DFT results

DFT (LDA) predicts that C₂H₅N₁₁O₂ (P-1) (pressure: 4.5 GPa) (remark: doubtful) has an effective mass of electrons of 8.15 m_0.
DFT-PBEsol predicts that RhRb₃H₆ (Fm-3m) has a lowest optical phonon frequency at Γ (imaginary shown as negative) of 77.39 cm^-1, an average ε∞ of 3.559, a n_avg (long-wavelength limit, mean over directions) of 1.887 and a signed birefringence (nε − nω) of 0.000.
PET-MAD-S 1.6 (machine-learned potential) predicts that Sn₄AgPt₂ (R-3m) has an elastic stiffness c44 of 24.58 GPa, a Voigt-Reuss-Hill Poisson ratio ν_VRH of 0.348, a vL (polycrystal) of 3.383 km/s, a shear sound speed (polycrystalline) of 1.633 km/s and a θD from the mean sound velocity of 194.1 K.
DFT (LDA) gives Pb (I4/mmm) a density of states within about 0.4 eV of the Fermi energy of 0.485 states/eV per atom, a Hill shear modulus of 12.51 GPa, a Hill Young's modulus EH of 34.77 GPa, an elastic stiffness c11 of 72.74 GPa, an elastic stiffness c12 of 35.88 GPa and an elastic stiffness c13 of 48.85 GPa. Measurements on Pb (fcc, Fm-3m) find a shear modulus of 5.59 GPa and a Young's modulus of 16 GPa (298 K).